DFT results

RbLaPo2 (R-3m) | r²SCAN+rVV10 | basal-plane hole effective mass 0.50 m0 | c-axis hole effective mass 2.3 m0
AuBaSTe2Y (Cmcm) | r²SCAN+rVV10 | hole effective mass along the a axis 0.20 m0 | hole eff. mass (b direction) 0.54 m0 | c-axis hole effective mass 1.4 m0